DFT results

We ran DFT (PBEsol) on TaC in P63mc and found that its calculated density is 11.65 g/cm³, its average distance from each atom to its closest neighbor is 2.065 Å, its unit-cell edge length a is 3.399 Å, its lattice parameter c is 10.99 Å and its average nearest-neighbor distance at the 4-coordinate Ta site is 2.075 Å. Measurements on TaC (NaCl type, Fm-3m) find a density of 14.5 g/cm³ (X-ray density).
We ran DFT (PBE) on WV₂ in Fd3̄m and found that its calculated density is 11.08 g/cm³, its average distance from each atom to its closest neighbor is 2.616 Å, its unit-cell edge length a is 6.996 Å and its average nearest-neighbor distance at the 16-coordinate W site is 2.933 Å.
When B₂NSb in P6̄m2 is calculated with r2SCAN+rVV10, the calculated density is 4.184 g/cm³, the average distance from each atom to its closest neighbor is 1.922 Å, the unit-cell edge length a is 3.328 Å, the lattice parameter c is 6.510 Å and the average nearest-neighbor distance at the 3-coordinate Sb site is 1.922 Å.
When ordered In₀.₅Al₀.₅BN₂ in Pm is calculated with DFT (PBE), the calculated density is 4.345 g/cm³, the average distance from each atom to its closest neighbor is 1.623 Å, the unit-cell edge length a is 5.028 Å, the b-axis lattice constant is 2.764 Å, the lattice parameter c is 6.185 Å and the conventional-cell β is 102.6 deg.
We ran DFT (PBEsol) on Nb₆CN₂ in P312 and found that its calculated density is 8.276 g/cm³, its average distance from each atom to its closest neighbor is 2.152 Å, its unit-cell edge length a is 5.301 Å, its lattice parameter c is 4.925 Å and its average nearest-neighbor distance at the 3-coordinate Nb site is 2.156 Å.
When Co2Rh in I4/mcm is calculated with DFT (PBEsol), the calculated density is 9.588 g/cm³, the average distance from each atom to its closest neighbor is 2.277 Å, the unit-cell edge length a is 5.600 Å, the lattice parameter c is 4.877 Å and the average nearest-neighbor distance at the 10-coordinate Rh site is 2.477 Å.
When KCaLuH₆ in P6̄m2 is calculated with DFT (PBEsol), the calculated density is 4.212 g/cm³, the average distance from each atom to its closest neighbor is 2.233 Å, the unit-cell edge length a is 5.838 Å, the lattice parameter c is 3.475 Å and the average nearest-neighbor distance at the 6-coordinate Ca site is 2.230 Å.
When WO₃ in P4̄2₁m is calculated with DFT (PBEsol), the calculated density is 6.897 g/cm³, the average distance from each atom to its closest neighbor is 1.808 Å, the unit-cell edge length a is 7.608 Å, the lattice parameter c is 3.857 Å and the closest interatomic contact involving tungsten is 1.793 Å. In experiments on WO3 (P21/c), the density is 7.27 g/cm³ (X-ray density).
We ran PBE+D3(BJ) on TaW₃Se₆Te₂ in Pm and found that its calculated density is 9.494 g/cm³, its average distance from each atom to its closest neighbor is 2.576 Å, its unit-cell edge length a is 5.835 Å, its b-axis lattice constant is 3.371 Å, its lattice parameter c is 13.00 Å and its conventional-cell β is 90.82 deg.
When ordered Ta₀.₅Nb₀.₅C in Imm2 is calculated with DFT (PBEsol), the calculated density is 10.93 g/cm³, the average distance from each atom to its closest neighbor is 2.254 Å, the unit-cell edge length a is 3.023 Å, the b-axis lattice constant is 5.715 Å, the lattice parameter c is 5.239 Å and the average nearest-neighbor distance at the 6-coordinate Nb site is 2.256 Å.
When ordered Cd₀.₅Hg₀.₂₅Zn₀.₂₅S in Cm is calculated with DFT (PBEsol), the calculated density is 5.873 g/cm³, the average distance from each atom to its closest neighbor is 2.419 Å, the unit-cell edge length a is 25.76 Å, the b-axis lattice constant is 3.814 Å, the lattice parameter c is 7.126 Å and the conventional-cell β is 90.21 deg.
We ran DFT (PBE) on AlAu in R3̄m and found that its calculated density is 10.66 g/cm³, its average distance from each atom to its closest neighbor is 2.711 Å, its unit-cell edge length a is 3.175 Å, its lattice parameter c is 11.98 Å and its average nearest-neighbor distance at the 12-coordinate Au site is 2.943 Å. When AlAu (distorted MnP (B31) type, P21/m) is measured, the density is 11 g/cm³ (X-ray density, Guinier X-ray diffraction).